First-principles data

Compound & Space group & System & Method & Result \\
\hline
Ni8TiGeSi6 & R3 & - & SevenNet-0 (machine-learned potential) & shear modulus (Hill average) 24.10 GPa; Young's modulus (Hill average) 69.06 GPa; elastic constant C11 219.4 GPa; elastic constant C12 165.7 GPa; elastic constant C13 145.7 GPa; elastic constant C33 200.4 GPa \\
SiTe2 & I-42d & (110) surface, 11.1 Å film & PBE0@PBE & electron affinity 4.01 eV \\